Formula, System, Theory, Remark, "Hf 4f7/2 core ionization energy (relative to the vacuum level of the surface with no adsorbate, calibrated using one experimental peak) [eV]"
bare monoclinic HfO2(001), "surface Hf atom (bonded to 4 O, and to C of the adsorbate; 0.8 Å below the adsorbate-free surface's top heavy atom) beside intact adsorbed C2H4, coverage 0.95 per nm²", HSE06 ΔSCF on r²SCAN+rVV10 geometries, "its lab check passed, but had no case like this; the surface is metastable, as it has a lower form; its calibration, in a metal, may not carry over; a bond of the surface opens; less sure for a transition metal in a compound", 21.76